Within BEEF-vdW, Cl4 Hf1 Zr1 (space group Pm, #6) is found to have an energy of mixing from ZrCl2 and HfCl2 in the R3m structure of -0.325 meV/atom.